Calculated properties

DFT-HSE06 gives F₈SiSr₂ in C2/m, No. 12 a mean atomic volume of 14.4 Å3/atom.
DFT-HSE06 gives L21 InPd₂Zr a mean atomic volume of 17.8 Å3/atom.
r²SCAN+D3(BJ)-ATM predicts that AuS₂Sc in P3m1, No. 156 has a mean atomic volume of 20.4 Å3/atom.
DFT-r2SCAN gives CdSe₄Zn₃ in R3m, No. 160 (under biaxial strain of +2.4% in the (112̄0) plane) a mean atomic volume of 24.9 Å3/atom.